wolframite-type FeVO4 in P2/c was studied in HSE06 hybrid DFT, where its calculated smallest direct gap equals 2.99 eV. In the lab, FeVO4 (phase I, P-1) shows a band gap of 2.1 eV.
Within r²SCAN+U, BeCoO2 in P41212 is found to have a calculated smallest direct gap of 3.18 eV.
Within HSEsol, K3AgS2 in #132 is found to have a calculated smallest direct gap of 3.10 eV and a mass density of 2.62 g/cm^3.
FeNiP4 in #4 was studied in HSE06 hybrid DFT, where its calculated smallest direct gap equals 1.03 eV.